Calculated properties

| formula | system | functional | remark | result |
|---|---|---|---|---|
| second transition state in the aqueous oxidation of the Si-H bond of Si(SiH3)2(OH)-H (a cluster model of silicon) by peracetic acid | 3 further explicit waters, etchant at 1 mol/L, multistep oxidation; at this point: 2 H transfers | ωB97M-V/SMD//B3LYP-D4 | - | Si-H Wiberg bond order (bond to the leaving group) 0.90; intrinsic atomic orbital charge on the central Si 0.70 e; intrinsic atomic orbital charge on the leaving H -0.17 e |
| intermediate in the aqueous cleavage of the Si-H bond of Si(BH3⁻)(SiH3)(OH)-H (a cluster model of silicon with boron) by F⁻ | 3 further explicit waters, etchant at 1 mol/L, associative path; at this point: adduct | ωB97M-V/SMD//B3LYP-D4 | continuum solvation is poor at so high a charge | Si-H Wiberg bond order (bond to the leaving group) 0.64; intrinsic atomic orbital charge on the central Si 0.96 e; intrinsic atomic orbital charge on the leaving H -0.34 e; Si-F Wiberg bond order (new bond) 0.34 |
| second transition state in the aqueous oxidation of the Si-H bond of Si(OH)2F-H by peracetic acid | 3 further explicit waters, etchant at 1 mol/L, multistep oxidation; at this point: H-O forms, Si-H breaks and O-O breaks | ωB97M-V/SMD//B3LYP-D4 | probably too high, as this functional overestimates saddles with a long O-O bond | Si-H Wiberg bond order (bond to the leaving group) 0.55; intrinsic atomic orbital charge on the central Si 1.77 e; intrinsic atomic orbital charge on the leaving H -0.13 e |
| first intermediate in the aqueous cleavage of the Si-H bond of Si(GeH3)2(OH)-H (a cluster model of SiGe) by OH⁻ | 3 further explicit waters, etchant at 1 mol/L, associative path; at this point: adduct | ωB97M-V/SMD//B3LYP-D4 | - | Si-H Wiberg bond order (bond to the leaving group) 0.85; intrinsic atomic orbital charge on the central Si 1.01 e; intrinsic atomic orbital charge on the leaving H -0.20 e |
| intermediate in the aqueous cleavage of the Si-H bond of Si(GeH3)(OH)2-H (a cluster model of SiGe) by HF2⁻ | 3 further explicit waters, etchant at 1 mol/L, associative path; at this point: adduct | ωB97M-V/SMD//B3LYP-D4 | - | Si-H Wiberg bond order (bond to the leaving group) 0.85; intrinsic atomic orbital charge on the central Si 1.29 e; intrinsic atomic orbital charge on the leaving H -0.22 e; Si-F Wiberg bond order (new bond) 0.43 |
| first transition state in the aqueous oxidation of the Si-H bond of Si(SiH3)2F-H (a cluster model of silicon) by peracetic acid | 3 further explicit waters, etchant at 1 mol/L, multistep oxidation; at this point: Si-O forms and 2 H transfers | ωB97M-V/SMD//B3LYP-D4 | - | Si-H Wiberg bond order (bond to the leaving group) 0.89; intrinsic atomic orbital charge on the central Si 0.76 e; intrinsic atomic orbital charge on the leaving H -0.17 e; Si-O Wiberg bond order (forming bond) 0.36 |
| fourth transition state in the aqueous oxidation of the Si-H bond of Si(NH2)3-H (a cluster model of hydrogen-rich nitride or polysilazane) by H2O2 | 3 further explicit waters, etchant at 1 mol/L, multistep oxidation; at this point: 2 H transfers | ωB97M-V/SMD//B3LYP-D4 | - | Si-H Wiberg bond order (bond to the leaving group) 0.78; intrinsic atomic orbital charge on the central Si 1.48 e; intrinsic atomic orbital charge on the leaving H -0.28 e |
| second transition state in the aqueous oxidation of the Si-H bond of Si-H on the dimer of a nine-atom cage cut from Si(100) and capped with H (a cluster model of silicon) by H2O2 | 3 further explicit waters, etchant at 1 mol/L, multistep oxidation; at this point: H-O forms, Si-H breaks and O-O breaks | ωB97M-V/SMD//B3LYP-D4 | - | Si-H Wiberg bond order (bond to the leaving group) 0.70; intrinsic atomic orbital charge on the central Si 0.37 e; intrinsic atomic orbital charge on the leaving H -0.10 e |
| first transition state in the aqueous cleavage of the Si-H bond of SiF3-H by HF | 3 further explicit waters, etchant at 1 mol/L, associative path; at this point: Si-F forms and 2 H transfers | ωB97M-V/SMD//B3LYP-D4 | - | Si-H Wiberg bond order (bond to the leaving group) 0.86; intrinsic atomic orbital charge on the central Si 1.85 e; intrinsic atomic orbital charge on the leaving H -0.19 e; Si-F Wiberg bond order (forming bond) 0.11 |